Computed values

Compound & Symmetry & Method & Energy of formation [eV/atom] \\
\hline
CrTeO6 & P4mm & GGA-PBEsol & -1.09 \\